Computed values

Compound, Case, Theory, Remark, Result
gaseous Mo(O)EtCl, name: chloro(ethyl)oxomolybdenum, ωB97M-V//ωB97X-D3(BJ), a ground state's spin is unsure, "ΔE_relax (cation, neutral geometry → cation geometry) -0.19 eV; energy change of the anion on optimisation from the neutral geometry to a rearranged minimum -1.75 eV"
m-HfO2, "O-O pair (O_i–O_i), charge -1, spin 1/2, about C1 symmetry, nucleus: O with 3 Hf at 2.03 to 2.11 Å and 1 O at 2.27 Å, 2.27 Å from the atom with the most spin", DD-PBE0 on HSE06 geometries, this charge is never the stable one, ¹⁷O isotropic hyperfine coupling constant -2.54 MHz; b(¹⁷O) in A∥ = a + 2b -4.52 MHz; nuclear quadrupole coupling constant of ¹⁷O 2.17 MHz; ∫(ρ↑ − ρ↓) dV over the atom's Voronoi cell 0.023 electrons
Gd-doped polar orthorhombic Hf0.5Zr0.5O2 (Pca2₁) with Gd on 6.25% of cation sites and charge-compensating vacancies on 1.56% of O sites, "polar-phase (001) in-plane lattice, ε∥ = -3%, this phase in its lowest-energy epitaxial orientation, single quasirandom Hf15Zr15Gd2O63 supercell", PBEsol, not checked against measurements, smallest pseudocubic lattice constant 4.901 Å; intermediate edge length of the pseudocubic cell 5.101 Å; pseudocubic long-axis length 5.321 Å
an isolated pair of neutral Fe and Os atoms, "lowest electronic state found, head-on collision, by centre-of-mass energy", scalar-relativistic CCSD(T), "not checked against measurements; lacks spin-orbit coupling, which matters here", r_min(E = 30 eV) 1.276 Å; r_min(E = 100 eV) 1.057 Å